{"compound": "V2MoSi", "space_group": "Ama2", "system": "neutral Mo vacancy, 32-atom cell", "method": "DFT (LDA)", "density of states within about 0.4 eV of the Fermi level [states/eV per atom]": 0.818}
{"compound": "Sc3C2Sb", "space_group": "P63/mmc", "system": "neutral Sc-on-Sb antisite, 36-atom cell, from the pure elements", "method": "DFT-HSE06", "remark": "doubtful: it includes the strain energy of another functional's geometry", "formation energy [eV]": 0.88}
{"compound": "UPS", "space_group": "P4/nmm", "experiment": "ordered moment = 1.6 μB (ZrSiS type, for U)", "method": "DFT-HSE06", "largest spin moment on one atom [μB]": 1.827}
{"compound": "Ru5Co4Ni intermetallic", "space_group": "P4/m", "method": "TM", "computed band gap [eV]": 0.00}